First-principles data

crystal & space group & case & method & remark & result \\
\hline
HfZrO$_{4}$ & Pc & nitrogen-on-oxygen substitution neighboring a scandium-on-hafnium substitution (NO–ScHf), polar orthorhombic phase, Hf and Zr in alternate (001) planes, charge +2, on the O site with 2 Hf at 2.04 to 2.13 Å and 1 Zr at 2.17 Å, atom: O with 1 N at 1.47 Å, 1 Sc at 2.12 Å, 1 Zr at 2.31 Å and 1 Hf at 2.64 Å, 1.5 Å from the defect & HSE06 ΔSCF on r²SCAN geometries & such values missed their lab check & O 1s binding energy shift with respect to the corresponding site in the pristine bulk 2.28 eV; O 1s binding energy minus its site-averaged value in the defect-free lattice 2.04 eV \\
Ru(0001)/a-Al$_{2}$O$_{3}$/Ru(0001) & - & mean line of the regular Ru atoms inside the electrode in a stack & LAK ΔSCF on r²SCAN geometries & one small model of the interface; the stack has a lower, rebuilt form & offset of the solid's Fermi-referenced Ru 3d binding energy from the vacuum-referenced Ru 3d ionization energy of gaseous RuO$_{4}$ -15.23 eV \\
V_O–2H complex near the a-SiO$_{2}$/monolayer MoS$_{2}$ interface & - & 1.8 Å into the amorphous SiO2 from interface 1 & HSE06+D3(BJ) & one site in one model; not checked against measurements & binding energy (positive if bound) relative to 2 separate atoms of interstitial H 5.1 Å into the amorphous SiO2 (Fermi level at mid-gap of monolayer MoS2) 3.47 eV; binding energy (positive if bound) relative to 2 separate atoms of interstitial H 5.1 Å into the amorphous SiO2 (Fermi level at the CBM of monolayer MoS2) 4.67 eV \\
a-InGaZnO$_{4}$ obtained at a quenching rate of 270 K ps⁻¹ & - & Ga atom (bonded to 5 O; 3.99 Å from the defect) at an O vacancy with one H 2.1 Å away (charge -1; as H on metal; the missing O was bonded to 1 Ga and 3 Zn; the metals nearest to the vacant site are Ga at 1.7 Å, Zn at 1.8 Å, Zn at 2.0 Å, Zn at 2.6 Å and Zn at 2.7 Å) & HSE06 on r²SCAN geometries & such values missed their lab check; a learned potential made the glass; it may ionize in a larger cell; metals trap two of the electrons, and in HSE06 such forms are almost never as stable as charge +1; includes a lasting rearrangement of the glass & ⁷¹Ga NMR quadrupolar coupling parameter C_Q 15.5 MHz \\
OH-terminated α-cristobalite SiO$_{2}$(101) with 4.9 single Si-OH groups per nm² & - & band of the torsion of OH bonded to Si (one mode per cell) at the reacting site before the step O-MoCl4* + N2H4 → O-MoCl3(NHNH2)* + HCl (earlier: MoCl5 binds at O-H and loses Cl as HCl), 1.6 nm² cell & r²SCAN+rVV10 & such values missed their lab check in r2SCAN+rVV10 & ω$_{harm}$ 519 cm^-1; harmonic wavenumber with deuterium substituted for hydrogen 381 cm^-1 \\
the first transition state in the aqueous cleavage of the Si-O bond of Si(OH)3-OHf(OH)3 (a cluster model of a silicate of Hf) by H3PO4 & - & 3 further explicit waters, etchant at 1 mol/L, associative path; at this point: Si-O forms and H transfer & ωB97M-V/SMD//B3LYP-D4 & - & Si(central)–O(leaving) Wiberg index 0.75 \\
amorphous Ga-Zn oxide (Ga:Zn = 1:1) & - & O atom (neighbours Ga at 1.80 Å (which has 4 O), Ga at 1.84 Å (4 O), Zn at 2.30 Å (3 O); 3.47 Å from the defect) at an O vacancy holding one H (charge -1; as H on metal; the missing O was bonded to 1 Ga and 3 Zn; nearest metals Zn at 1.7 Å, Ga at 1.7 Å, Zn at 1.8 Å, Zn at 2.1 Å and Zn at 3.7 Å) & r2SCAN & such values missed their lab check; a learned potential made the glass; it may ionize in a larger cell; metals trap two of the electrons & NQCC C_Q for ¹⁷O -5.02 MHz; quadrupolar asymmetry parameter η$_{Q}$ 0.81 \\
Ti substituting for Si at the coincidence interface of tetragonal MoSi2(110) with β-Si3N4(0001) & - & one solute atom per 0.53 nm², matched at 3:1 surface cells, rotated by 29.9°, Si3N4 strained by 3.1% and 2.8% & PBEsol & the same calculation in r2SCAN missed its lab check; an idealized interface, with no sites tried inside the Si3N4; the fracture surfaces are metastable; includes a transfer of charge that parted faces wouldn't have & Rice-Wang strengthening energy per solute atom (positive = strengthening, negative = embrittling), solute remaining on the Si$_{3}$N$_{4}$ surface 0.93 eV \\